{"compound": "TaWCr2", "space_group": "Fm-3m", "system": "(110) surface, 4.3 Å film", "method": "HSE03+SOC", "DOS within ~0.2 eV of EF [states/eV per atom]": 0.718}